With rev-vdW-DF2 on r2SCAN+rVV10 geometries, we obtain for the reaction Si-O + NH3 → Si-NH2 + H-O of one molecule with one Si-O bond in Y2Si2O7 glass (at one 1.61 Å bond chosen for a low-energy saddle point, where the Si under attack has 4 O neighbours and the leaving O has 1 Si and 2 Y, its other bonds lying at 88° and 141° to this one) (remark: the same calculation in r2SCAN+rVV10 missed its lab check on reaction energies; a learned potential made the glass; other bonds change too; the search is unsure in glasses with a metal; the attacked bond doesn't fully break) a reaction energy relative to the gas-phase molecule and the pristine glass (negative = exothermic) of 0.13 eV.
Calculations on CH2NC* → CH2* + CN* on the Al/Cu-terminated η2-CuAl(001) surface, indexed with b < c < a with r2SCAN+rVV10//rev-vdW-DF2 (remark: not checked against measurements) yield a ΔE_rxn (species adsorbed separately) of -0.55 eV.
With DD-PBE0 on HSE06 geometries, we obtain for a defect pair of a F interstitial defect and Li on the Ga site in alpha-gallium nitride (charge -2, spin 1/2, about Cs symmetry, nucleus: Li with 1 F at 1.76 Å and 3 N at 2.01 to 2.06 Å, part of the defect, 2.87 Å from the atom with the most spin) a ⁷Li isotropic hyperfine coupling constant of -0.85 MHz, an axial component b of the ⁷Li hyperfine tensor (A∥ = A_iso + 2b) of 1.30 MHz, a ⁷Li quadrupolar coupling constant C_Q of -0.29 MHz and a net spin within the atom's Voronoi cell of 0.001 electrons.
Calculations on Mn on the B site in titanium diboride (P6/mmm, hexagonal) (element-rich limits at μ_i = μ_i(pure element) or where a vacancy formation energy reaches zero, other compounds neglected) with optB86b-vdW on r2SCAN geometries (remark: not checked against measurements; may not be converged with the cell's size) yield a Mn impurity formation energy in the Ti-rich limit, referenced to bulk Mn of 4.23 eV and a Mn impurity formation energy in the B-rich limit, referenced to bulk Mn of 5.87 eV.
Calculations on the intermediate in the aqueous cleavage of the Si-O bond of Si(OH)3-OB(OH)2 (a cluster model of borosilicate glass) by OH⁻ with N(CH3)4⁺ (3 further explicit waters, etchant at 1 mol/L, its parts already together, associative path; at this point: adduct) with ωB97M-V/SMD//B3LYP-D4 yield a WBI(Si–O_leaving) of 0.51, an intrinsic atomic orbital (IAO) charge on the Si center of 1.87 e and a charge of the departing O atom in the intrinsic atomic orbital basis of -0.89 e.
Calculations on an isolated 2.94 nm thick (100) slab of platinum (Fm-3m, cubic) (decomposed using atomic-sphere projections, conduction along [011] at 300 K, film of 15 atomic planes) with DFT (PBEsol) yield a surface-state fraction G_SS/G of the ballistic conductance (states over 75% localised within 5 Å of the surface) of 4 %.
With r2SCAN+rVV10, we obtain for a 3-atom Co cluster on α-cristobalite SiO2(101) with 4.9 Cl per nm² (lowest form found, unreacted with the surface) (remark: this method missed its lab check; an atom lies within the surface; may include a change of the surface itself; rests on an intact structure that is metastable against reacting with the surface) an energy released per atom when isolated adatoms aggregate into the cluster (positive if exothermic) of 1.03 eV and a detachment energy of one atom to an isolated adatom of 1.78 eV.
Calculations on V_C near the polar-face nitrided SiO2–4H-SiC interface (0.8 Å into the 4H-SiC from interface 2, the C face, (000-1), of 4H-SiC against nitrided SiO2, at a site bonded to 1 O + 3 Si) with HISS (remark: one site in one model; the same calculation in HSE06 missed its lab check) yield an effective correlation energy U (negative for negative-U behavior), charge state 0 of 2.72 eV and an effective correlation energy U (negative for negative-U behavior), charge state -1 of 0.16 eV.
Calculations on the first intermediate in the aqueous cleavage of the Si-O bond of SiF3-OAl(OH)2(H2O) (a cluster model of a silicate of Al) by OH⁻ (3 further explicit waters, etchant at 1 mol/L, associative path; at this point: adduct) with B3LYP-D4/C-PCM yield a Si-O bond distance (bond to the leaving group) of 1.591 Å.
Calculations on the transfer of one hydrogen atom from SiH3N(CH3)2* to the surface, leaving SiH2N(CH3)2*, on NiSi(111) (Ni/Si-terminated, 2.6 preadsorbed PF3/nm²) (simulation cell of 1.16 nm² in the surface plane) with rev-vdW-DF2 (remark: this method missed its lab check on clean surfaces' barriers; the saddle has no imaginary mode on a rigid slab; the layer rearranges into a higher form than its reference, and a lower one may exist; it binds differently on the clean surface; the clean surface's value is doubtful) yield a difference in gas-referenced transition-state energy between the covered and clean surfaces (covered − clean) of 0.38 eV.
Calculations on an O atom (bonded to 3 In and 1 Zn; 3.03 Å from the defect) at an O vacancy holding one H (charge +1; as H on metal; the missing O was bonded to 2 In and 2 Zn; nearest metals Zn at 1.9 Å, In at 2.2 Å, In at 2.3 Å, Zn at 2.7 Å and In at 3.8 Å) in amorphous In-Zn oxide (In:Zn = 5:1) with HSE06 on r2SCAN geometries (remark: such values missed their lab check; a learned potential made the glass) yield a ¹⁷O quadrupole coupling constant (C_Q) of -1.97 MHz.
With PBEsol ΔSCF on r2SCAN+rVV10 geometries, we obtain for a C atom (bonded to 3 F and C; C-F 1.33 to 1.35 Å, C-C 1.55 Å) of intact adsorbed hexafluoroacetylacetone (enol) on bare (010) face of beta-Ga2O3 (coverage 0.73 × 10¹⁴ cm⁻²) (remark: its lab check passed, but had no case like this; the surface is metastable, as it has a lower form; at best metastable, as a reacted form is lower; a bond of the surface opens) a BE(C 1s) relative to E_vac of the surface prior to adsorption (single-line experimental calibration) of 297.58 eV.
Calculations on gold at the coincidence-lattice interface of molybdenum (110) with the nitrogen-terminated (111) face of TiN (1 solute per 0.98 nm², 14:13 surface unit cell match, twist angle 0.8°, TiN strain 0.2% and -2.7%) with RPBE (remark: not checked against measurements; an idealized interface, with no sites tried inside the TiN) yield a segregation energy at the most stable site, relative to a substitutional site in bulk Mo (negative = favorable segregation) of -0.78 eV.
Calculations on niobium nitride (Fm-3m, cubic) (under isotropic tensile stress) with r2SCAN meta-GGA (remark: in r2SCAN the structure is unstable, or nearly so, even before it's strained) yield a strain energy at 12% mean linear strain of 953.9 meV atom⁻¹, a strain energy at 14% mean linear strain of 1222.0 meV atom⁻¹, a strain energy at 16% mean linear strain of 1503.6 meV atom⁻¹, a strain energy at 18% mean linear strain of 1794.7 meV atom⁻¹ and a strain energy at 20% mean linear strain of 2091.6 meV atom⁻¹.
Calculations on a periodically ordered alloy containing 1 F_N per 8 N lattice sites in titanium nitride (Fm-3m, cubic) (neutral Ti8N7F cell of symmetry Fm-3m, in tension along [100], other stresses relaxed) with r2SCAN meta-GGA yield a volume change at 1% tensile strain of 0.6 %, a volume change at 2.5% tensile strain of 1.5 %, a volume change at 5% tensile strain of 3.1 %, a volume change at 7.5% tensile strain of 4.8 %, a volume change at 10% tensile strain of 6.3 % and a volume change at 12.5% tensile strain of 7.8 %.
Calculations on [WF2(OH)2(H2O)2] dissolved in water (triplet, distorted octahedral) with ωB97M-V/SMD//B3LYP-D4 with no outer waters yield a smallest Wiberg bond order among the W–F bonds of 0.55, a largest W–F Wiberg bond order of 0.56, a smallest W–O(hydroxide) Wiberg bond index (WBI) of 0.80, a highest Wiberg bond index (WBI) between W and a hydroxide ligand of 0.87, a smallest Wiberg bond order among the W–OH2 bonds of 0.27 and a largest W–O(water) Wiberg bond index of 0.33.
With r2SCAN with semicore states, we obtain for a Zn atom (bonded to 4 O at 1.91 to 2.01 Å) in amorphous In-Ga-Zn oxide (In:Ga:Zn = 1:4:1) (defect-free, quenched sample 3) (remark: such values missed their lab check; a learned potential made the glass) a ⁶⁷Zn C_Q of -17.1 MHz.
With r2SCAN on HSE06 geometries, we obtain for a defect pair of Ti on the Si site and Ga on the Si site in 4H-silicon carbide (4H polytype, charge 0, spin 1/2, on the hexagonal site of Si and the quasi-cubic site of Si, about Cs symmetry, nucleus: Ti with 4 C at 1.97 to 2.01 Å, part of the defect, 3.7 Å from the atom with the most spin) (remark: probably depends on the cell's size) a net spin within the atom's Voronoi cell of 0.000 electrons.
Calculations on the etch step HCl(g) → Cl (on 1 Hf) + H (on 1 O), with the surface's H-O formed, and O-H parted (HCl splitting its H-Cl bond, starting over Hf and O) on hydroxylated monoclinic HfO2 (-111) surface with 2.3 terminal OH/nm² and 2.3 bridging OH/nm² (lateral cell area of 1.31 nm²) with RPBE//r2SCAN+rVV10 (remark: not checked against measurements) yield a binding energy of the reactant on the surface before reaction (negative if bound) of 0.01 eV and an energy of reaction, separated reactants to product of -0.93 eV.
Calculations on a Se atom (in HSe; bonded to H, and to 2 Zr of the surface) of reacted H2Se (split into HSe (on Zr) and H (on O)) on bare (-111) surface of monoclinic ZrO2 (coverage 0.75 × 10¹⁴ cm⁻²) with r2SCAN on r2SCAN+rVV10 geometries (remark: other products may be lower) yield a ground-state Bader charge of Se of -0.53 e, a Bader charge of Se with the core hole (hole charge included) of -0.17 e and an adsorbate's uptake of Bader electrons in response to core ionisation (overstates the charge transfer) of 0.32.
Calculations on an isolated 2.25 nm thick (100) slab of hafnium nitride (Fm-3m, cubic) (conduction along [011] at 300 K, 10 atomic planes thick) with PBEsol + non-self-consistent spin-orbit coupling on rescaled r2SCAN geometries (remark: not checked against measurements) yield a ballistic-limit G/W of 29.7 G₀/nm, a ballistic electrical conductance divided by cross-section area of 1.03 ×10¹⁵ S/m², a ballistic conductance per unit area normalised by its bulk value of 0.895 and a conductivity relative to bulk at the same constant relaxation time of 0.790.
With HSE06 ΔSCF on r2SCAN+rVV10 geometries, we obtain for a surface F atom (bonded to Si, and to Al of the adsorbate; level with the adsorbate-free surface's top heavy atom) beside intact adsorbed AlMe2(OiPr) on β-Si3N4(0001) carrying 6.0 F nm⁻² and 6.0 NH nm⁻² (coverage 0.67 × 10¹⁴ cm⁻²) (remark: its lab check passed, but had no case like this; at best metastable, as a reacted form is lower) a BE(F 1s) relative to E_vac of the surface prior to adsorption (single-line experimental calibration) of 692.80 eV.
Calculations on an additional O atom in a-Ni50Ta50 (in one cell, at the highest saddle of the easiest endless path, with nearby atoms Ni 1.87, Ta 2.01, Ta 2.05, Ta 2.12 Å away) with r2SCAN meta-GGA (remark: a learned potential made the glass) yield a Bader atomic charge q(O) of -1.28 e, an approximate partial atomic volume of oxygen of 8.6 Å^3 and a largest displacement magnitude among host atoms (on Ta) of 0.75 Å.
Calculations on a free-standing (101) film of 6 cation layers cut from anatase (I41/amd) TiO2 (2×1 cell, bare, doped with 1 Mg for Ti and 1 O vacancy per 39 Å² cell, dopants in the middle layers) with PBEsol on r2SCAN+rVV10 geometries (remark: not checked against measurements) yield a solution energy (taking up rock-salt MgO and giving off rutile TiO2) of 1.413 eV per Mg and a magnitude of the change in the vacuum-level step ΔE_vac due to doping of 0.03 eV.
With HSE06 on r2SCAN geometries, we obtain for an O atom (bonded to 4 In; 3.24 Å from the defect) at interstitial H (charge +1; as a hydroxyl; nearest metals In at 2.7 Å, In at 2.7 Å, In at 2.7 Å, In at 3.2 Å and In at 3.8 Å) in In2O3 in the amorphous phase (remark: such values missed their lab check; a learned potential made the glass; the structure isn't a minimum in HSE06) a ¹⁷O quadrupole coupling constant (C_Q) of 1.70 MHz.
With HSE06 hybrid DFT, we obtain for Nb on Sn's site next to Zn on Sn's site in rutile SnO2 (P42/mnm) (charge 0, spin 1/2, about Cs symmetry, nucleus: O with 2 Sn at 2.14 to 2.17 Å and 1 Zn at 2.27 Å, with the most spin) a p-projected spin magnetization within the atom's PAW sphere of 0.727 electrons.
Calculations on CH3NC(CH3)NCH2 adsorbed on Al-terminated NiAl(100) with optB88-vdW//rev-vdW-DF2 (remark: the same calculation in rev-vdW-DF2 missed its lab check) yield an adsorption energy E_ads (negative = bound) of -4.35 eV and an E_form (ref. CH4(g), NH3(g), H2(g)) of 1.68 eV.
With r2SCAN+rVV10, we obtain for the reaction 1/2 F2(g) → F(surface) on rhodium (100) surface, bare before adsorption, with 27.9 × 10¹⁴ F atoms/cm² adsorbed (lateral cell area of 1.15 nm²) (remark: this method missed its lab check; a rebuilt layer, which a real surface needn't reach; its electronic state is in doubt; r2SCAN+rVV10's magnetism here may be an artefact) a mean differential reaction energy over the range from zero to this coverage of -2.46 eV and an average ΔE of reaction over the coverage range from 20.9 per nm² to the present coverage of -2.17 eV.
Calculations on interstitial O atom in the vicinity of the a-La2O3/a-SiO2 interface (2.0 Å into the amorphous SiO2 from interface 1, bonded to 1 La + 1 O + 1 Si at charge 0, bonded to 2 Si at charge -2, Fermi level at the VBM of amorphous La2O3, against O2 molecules) with HSE06 hybrid DFT (remark: one site in one model; not converged with the cell's size; not checked against measurements) yield an E_f (q = 0) of 1.33 eV.
With r2SCAN with half a core hole, we obtain for an O atom (neighbours Ga at 1.92 Å (which has 6 O), Ga at 1.97 Å (5 O), In at 2.06 Å (5 O); 2.52 Å from the defect) at an O vacancy (charge 0; the missing O was bonded to 2 In and 1 Ga; nearest metals Ga at 1.5 Å, In at 1.9 Å, In at 2.4 Å, In at 3.2 Å and Ga at 3.3 Å) in amorphous In-Ga oxide (In:Ga = 2:1) (1 eV broadening, energy scale calibrated to ZnO's measured peak) (remark: not checked against measurements; a learned potential made the glass) a X-ray absorption cross-section σ at O K-edge peak 1 of 3 of 0.88 Mb, a X-ray absorption cross-section σ at the 2nd of 3 O K-edge peaks of 0.81 Mb and an O K-edge XAS peak height (absolute cross section, 3rd of 3 peaks) of 1.10 Mb.
With r2SCAN meta-GGA, we obtain for substitutional indium (In_Si) near the interface in an amorphous SiO2-on-InGaZnO4 stack, both layers amorphous (d = 2.1 Å from interface 1 into a-SiO2, local coordination 4 × O) (remark: one site in one model; shallow levels aren't counted; includes a wider rearrangement of the stack; its depth differs with its charge) a stable charge state at the VBM of amorphous InGaZnO4 of 1 e and a stable charge q with the Fermi energy at the amorphous InGaZnO4 conduction-band edge of -1 e.
With harmonic transition-state theory on rev-vdW-DF2, we obtain for NbF5(ads) → NbF4(ads) + F(ads) on NbSi2(10-12) (Si termination, Cl precoverage 7.8 nm⁻²) (simulation cell of 1.53 nm² in the surface plane) (remark: this method missed its lab check on clean surfaces' barriers; the surface itself rearranges; the layer rearranges into a lower form than its reference; the layer has a lower arrangement that the search missed; counts from the reactant's rearranged layer; may be too fast, as any rise to the separated fragments isn't counted) a log10(k_1/s⁻¹), forward step, T = 200 °C of 6.2, a log10(k_1/s⁻¹), forward step, T = 300 °C of 7.1 and a log10(k_1/s⁻¹), forward step, T = 400 °C of 7.7.